Ba(OH)2 in Pnma by DFT-r2SCAN => G 16 GPa, Young's modulus 40 GPa
ScRh2Sn in Fm-3m by DFT-r2SCAN => G 57 GPa, Young's modulus 155 GPa
V4PdP5 in P63/mmc by DFT-r2SCAN => G 89.9 GPa, Young's modulus 220 GPa
TbPd2Ge in Pnma by DFT-PBE => G 42 GPa, Young's modulus 113 GPa
LuAuIn in P-62m by DFT-r2SCAN => G 45 GPa, Young's modulus 117 GPa
beta-ZrSi in Cmcm by DFT-PBE => G 92.8 GPa, Young's modulus 229 GPa
LiB in P63/mmc by DFT-r2SCAN => G 35 GPa, Young's modulus 90 GPa
NpGeTe in I4/mmm by r2SCAN+rVV10 => G 41 GPa, Young's modulus 102 GPa
TmB2C2 in P4/mbm by DFT-PBE => G 125.8 GPa, Young's modulus 308 GPa
SmMnCoSiC in Amm2 by DFT-r2SCAN => G 90 GPa, Young's modulus 223 GPa
α-HfNI by r2SCAN+rVV10 => G 31 GPa, Young's modulus 75 GPa
Hf2Au in I4/mmm by DFT-PBE => G 59 GPa, Young's modulus 154 GPa
ScV4C5 in R-3m by DFT-r2SCAN => G 202 GPa, Young's modulus 490 GPa
Sr2AlTaO6 in R-3 by DFT-PBE => G 98.5 GPa, Young's modulus 247 GPa
YAlF6 in Fm-3m by DFT-r2SCAN => G 43.8 GPa, Young's modulus 115 GPa
MoCrB4 in P6/mmm by DFT-r2SCAN => G 196.7 GPa, Young's modulus 474 GPa